- Ta3NbN4 (C2/c): DFT (r2SCAN) density 13.48 g/cm³, mean distance to the nearest neighbour 2.204 Å, lattice constant a 5.916 Å, lattice constant b 10.24 Å, lattice constant c 6.355 Å, β of the conventional cell 117.7 °
- ordered Zr0.25Ti0.75Si (Pm, no. 6): DFT (PBE) shortest distance from Zr to its first shell of neighbours 2.639 Å, longest distance from Zr to its first shell of neighbours 2.874 Å